crystal & space group & case & theory & remark & surface energy σ [J/m^2] \\
\hline
Sr7Bi3O2 & I4/mmm & (110) surface & r²SCAN+rVV10 & - & 0.60 \\
Ta$_2$PaB$_3$O$_{12}$ & C2/c & (121) facet & r²SCAN & - & 0.52 \\
Lu$_3$GdO$_6$ & R3 & (10$\bar{1}$4) facet & r²SCAN & - & 1.57 \\
TiWC2 & R-3m & (10-11) surface & GGA-PBEsol & - & 3.25 \\
lutetium pyrosilicate & C2/m & (132) facet & r²SCAN & - & 1.36 \\
Cd$_2$Cs$_4$GeSiTe$_8$ & Pca2$_1$ & (101) facet & r²SCAN+rVV10 & - & 0.33 \\
Y2TaReB8 & Pmc21 & (011) surface & r²SCAN & may be polar & 2.73 \\
Hf$_3$ScS$_6$ & C2/m & (001) facet & r²SCAN+rVV10 & - & 0.74 \\
Ag3Au3Ge10P12 & R3m & (0001) surface & r²SCAN & may be polar & 0.87 \\
Ir$_3$Ta$_5$O & P6$_3$/mcm & (11$\bar{2}$2) facet & r²SCAN & - & 2.52 \\
Ti$_4$Al$_3$N$_7$ & P3m1 & (01$\bar{1}$3) facet & r²SCAN & - & 1.74 \\
GaCuGe$_2$P$_4$ & I$\bar{4}$2m & (102) facet & r²SCAN & - & 0.92 \\
C40 niobium disilicide & - & (21$\bar{3}$0) facet & GGA-PBEsol & - & 2.44 \\
Zn2CoMn9N12 & P-3m1 & (10-11) surface & r²SCAN & - & 0.94 \\
L12-ordered Ni$_3$Co & - & (221) facet & r²SCAN & - & 2.38 \\
CoAlB$_2$O$_6$ & R32 & (01$\bar{1}$8) facet, spin-restricted & r²SCAN & - & 1.18 \\